{"formula": "AsAuLa", "sg": "P6_3/mmc, #194", "xc": "N12", "DOS within ~0.2 eV of E_F [states/eV per atom]": 0.982}